Simulation summary

When an O atom (bonded to 1 Ga and 2 Zn; 2.74 Å from the defect) at an O vacancy holding two H (charge +2; as one H on metal and a hydroxyl; the missing O was bonded to 2 Ga and 1 Zn; nearest metals Ga at 1.8 Å, Ga at 1.9 Å, Zn at 2.5 Å, Zn at 3.9 Å and Ga at 3.9 Å) in InGaZnO$_{4}$ with an amorphous structure is calculated with LAK on r²SCAN geometries (remark: such values missed their lab check; a learned potential made the glass), the electric quadrupole coupling constant C_Q of the O-17 nucleus is 5.58 MHz.

We ran optB88-vdW//r²SCAN+rVV10 on the reaction MoOF4 → MoOF3* + F* at a full inhibitor layer of (dimethylamino)trimethylsilane (bound by SiMe3(NMe2) + H* → SiC3H9* + C2H7N; 2.8 per nm²), less one molecule per cell, on amorphous SiO2 with 4.1 OH per nm² (1.45 nm² cell) (remark: not checked against measurements; an unconfirmed saddle; one patch of a glass that a learned potential made; the slab has a lower form) and found that its apparent barrier (transition state vs. separated reactants) is 0.04 eV, its activation energy E$_{a}$ referenced to the adsorbed state is 0.85 eV and its increase in TS energy caused by the inhibitor, relative to the uninhibited surface, each at its best site is 0.27 eV.

We ran hybrid DFT (HSE06) on a Hf vacancy defect (VHf) in monoclinic HfO$_{2}$ (spin-1/2 center with charge -1 and roughly C1 symmetry) (remark: the state is in doubt) and found that its total hafnium spin population is 0.00 electrons and its total oxygen spin population is 1.00 electrons.

When the Ga–C complex (Ga$_{Si}$–C$_{i}$) in Si-I (charge 0, spin 1/2, about C2v symmetry, nucleus: Ga with 1 C at 1.92 Å and 2 Si at 2.32 Å, part of the defect, 1.92 Å from the atom with the most spin) is calculated with r²SCAN on HSE06 geometries, the net unpaired spin inside the atomic Voronoi polyhedron is -0.006 electrons.